According to r2SCAN meta-GGA, HfPt₄Al₃ (space group R3̄m, no. 166) has a lightness in the CIE L*a*b* color space of 81, a CIE a* of 1, a CIELAB b* of 10 and a chroma in the CIE L*a*b* colour space of 10.
At the r2SCAN meta-GGA level, PtAuGa (space group Imm2, no. 44) shows a lightness in the CIE L*a*b* color space of 80, a CIE a* of 0.00, a CIELAB b* of 1 and a chroma in the CIE L*a*b* colour space of 1.
According to r2SCAN meta-GGA, Sr2CuIn7 (space group P-4m2) has a lightness in the CIE L*a*b* color space of 82, a CIE a* of 4, a CIELAB b* of -4 and a chroma in the CIE L*a*b* colour space of 6.
At the r2SCAN meta-GGA level, HfZr₂Sn₂ (space group P4/mbm, no. 127) shows a lightness in the CIE L*a*b* color space of 74, a CIE a* of 3, a CIELAB b* of 2 and a chroma in the CIE L*a*b* colour space of 3.
At the r2SCAN meta-GGA level, Ir₅Ga₃ (space group Cmmm, no. 65) shows a lightness in the CIE L*a*b* color space of 78, a CIE a* of 0.00, a CIELAB b* of 1 and a chroma in the CIE L*a*b* colour space of 1.
At the r2SCAN meta-GGA level, La2AgAuSi2 (space group P-6m2) shows a lightness in the CIE L*a*b* color space of 70, a CIE a* of 4, a CIELAB b* of 2 and a chroma in the CIE L*a*b* colour space of 5.
According to r2SCAN meta-GGA, Zr4InAl (space group C2/m) has a lightness in the CIE L*a*b* color space of 77, a CIE a* of 2, a CIELAB b* of -2 and a chroma in the CIE L*a*b* colour space of 3.
According to r2SCAN meta-GGA, Zr₆PdAs₂ (space group P6̄2m, no. 189) has a lightness in the CIE L*a*b* color space of 79, a CIE a* of -1, a CIELAB b* of 5 and a chroma in the CIE L*a*b* colour space of 5.
At the r2SCAN meta-GGA level, Cr₂B (space group Pnma, no. 62) shows a lightness in the CIE L*a*b* color space of 78, a CIE a* of 0.00, a CIELAB b* of 0.00 and a chroma in the CIE L*a*b* colour space of 1.
According to r2SCAN meta-GGA, MgZn₁₇In (space group R3m, no. 160) has a lightness in the CIE L*a*b* color space of 93, a CIE a* of 0.00, a CIELAB b* of -1 and a chroma in the CIE L*a*b* colour space of 1.
At the r2SCAN meta-GGA level, AlB2-type U₂Ti shows a lightness in the CIE L*a*b* color space of 86, a CIE a* of -1, a CIELAB b* of 0.00 and a chroma in the CIE L*a*b* colour space of 1.
At the r2SCAN meta-GGA level, BaLaAg₂ (space group P4/mmm, no. 123) shows a lightness in the CIE L*a*b* color space of 72, a CIE a* of 1, a CIELAB b* of 2 and a chroma in the CIE L*a*b* colour space of 2.
At the r²SCAN+rVV10 level, BaCu₂Bi₂ (space group P4/nmm, no. 129) shows a lightness in the CIE L*a*b* color space of 74, a CIE a* of 0.00, a CIELAB b* of -3 and a chroma in the CIE L*a*b* colour space of 3.
At the r2SCAN meta-GGA level, BaMgZn₂Ga (space group Imm2, no. 44) shows a lightness in the CIE L*a*b* color space of 79, a CIE a* of -3, a CIELAB b* of 1 and a chroma in the CIE L*a*b* colour space of 3.
According to r2SCAN meta-GGA, LaScCo4B4 (space group P4/mmm) has a lightness in the CIE L*a*b* color space of 77, a CIE a* of 3, a CIELAB b* of 7 and a chroma in the CIE L*a*b* colour space of 8.
According to r2SCAN meta-GGA, YRuSi₃ (space group I4mm, no. 107) has a lightness in the CIE L*a*b* color space of 79, a CIE a* of 0.00, a CIELAB b* of 1 and a chroma in the CIE L*a*b* colour space of 1.
According to r2SCAN meta-GGA, RhIrPt (space group I4mm, no. 107) has a lightness in the CIE L*a*b* color space of 91, a CIE a* of -1, a CIELAB b* of 2 and a chroma in the CIE L*a*b* colour space of 2.
According to r2SCAN meta-GGA, V₄AuC₂S (space group P6̄m2, no. 187) has a lightness in the CIE L*a*b* color space of 81, a CIE a* of -1, a CIELAB b* of 4 and a chroma in the CIE L*a*b* colour space of 5.
At the r2SCAN meta-GGA level, Nb₂SiC (space group P6₃/mmc, no. 194) shows a lightness in the CIE L*a*b* color space of 80, a CIE a* of 3, a CIELAB b* of 6 and a chroma in the CIE L*a*b* colour space of 7.
According to r2SCAN meta-GGA, CoNi9Ga2 (space group P4/mmm) has a lightness in the CIE L*a*b* color space of 86, a CIE a* of -1, a CIELAB b* of 3 and a chroma in the CIE L*a*b* colour space of 3.
According to r2SCAN meta-GGA, Nb₆NiGa₂ (space group P6̄2m, no. 189) has a lightness in the CIE L*a*b* color space of 80, a CIE a* of 1, a CIELAB b* of 3 and a chroma in the CIE L*a*b* colour space of 3.
According to r2SCAN meta-GGA, Y4GeTeS2 (space group P2/m) has a lightness in the CIE L*a*b* color space of 63, a CIE a* of 2, a CIELAB b* of 3 and a chroma in the CIE L*a*b* colour space of 3.
At the r2SCAN meta-GGA level, Pd₃Pt₂Ga₂ (space group C2/m, no. 12) shows a lightness in the CIE L*a*b* color space of 82, a CIE a* of 0.00, a CIELAB b* of 4 and a chroma in the CIE L*a*b* colour space of 4.
According to r2SCAN meta-GGA, Ca₂In₅Ga (space group I4/mmm, no. 139) has a lightness in the CIE L*a*b* color space of 93, a CIE a* of 0.00, a CIELAB b* of 1 and a chroma in the CIE L*a*b* colour space of 1.